formula  case  theory  remark  result
Si(001)-(2×1):H surface (termination intact outside the sites involved)  band of the symmetric Si-H stretch of SiH3 bonded to Ge (one mode per cell) at the reacting site after the step SiH3CH3(g) → SiH3* + CH3* (at the two atoms of one dimer (bare Si and bare Ge)), 2.4 nm² cell  rev-vdW-DF2  not checked against measurements; the product may have lower forms  absolute IR intensity A per cell (E-field perpendicular to the surface) 30 km/mol
α-cristobalite SiO2(101) with a single-silanol density of 4.9 nm⁻²  band of the symmetric Hf-C stretch of CH bonded to two C and Hf (mixed with the skeletal bend at Hf bonded to five C and three O; one mode per cell) at the reacting site before the step O-Hf(C5H5)(OH)2* + H2O → O-Hf(OH)3* + CpH (earlier: HfCp(NMe2)3 binds at O-H and loses NMe2 as HNMe2, then H2O replaces the grafted group's NMe2 with OH, releasing HNMe2 (twice)), 1.6 nm² cell  DFT-PBEsol  not checked against measurements; less sure, as it couples to atoms that were held; rough, from few k-points  IR intensity per cell summed over both in-plane directions 3.6 km/mol